r2SCAN meta-GGA run on Sc4HfCd5 [P4/mmm] finished: volume = 21.6 Å³ per atom
r2SCAN meta-GGA run on tetragonal ZrSnS4 [P-4m2] finished: formation energy = -1.12 eV per atom
EAM (force field) run on orthorhombic Ni5Ag3 [Fmmm], -1.2% uniaxial strain along [100] finished: energy relative to the unstrained cell = 0.523 meV/atom, uniaxial stress, positive in tension = -1.043 GPa
WC run on tetragonal TaRu3 [I4/mmm], on the lattice of TaAl3 finished: calculated band gap = 0.00 eV
PET-OMat-S (machine-learned potential) run on orthorhombic InGa2Y3N6 [Amm2] (remark: without LO-TO splitting) finished: highest zone-center phonon = 660 cm⁻¹
MACE-MPA-0 (machine-learned potential) run on monoclinic Ag4Cu2Sn2SOTe6 [Cm] finished: bulk modulus = 39 GPa
HSE12s run on orthorhombic WIr2Co [Amm2] finished: calculated band gap = 0.00 eV
M06-2X run on trigonal RbCrTeO6 [P312], at 15 GPa finished: magnetic moment = 0.11 μB per atom
HSE06@PBE run on cubic Mg2Ge finished: calculated smallest direct gap = 1.710 eV; vs experimental value: smallest direct gap = 1.64 eV
HSE06 hybrid DFT run on rhombohedral Mg2HfGeO6 [R3], R3 order with 23% unlike pairs finished: volume = 10.5 Å³ per atom
HSE06 hybrid DFT run on monoclinic SnC2O4 [C2/c], -1.5% biaxial strain in the (001) plane, other dimensions held finished: calculated smallest direct gap = 3.689 eV
r2SCAN+rVV10 run on B2 PdAl [Pm-3m] finished: volume = 14.1 Å³ per atom